DFT results

1. monoclinic Al2BiGaO6 [Pm]: RPBE electron band mass 2.67 m0
2. cubic TaSrSbO6 [F-43m]: PBE electron band mass 0.37 m0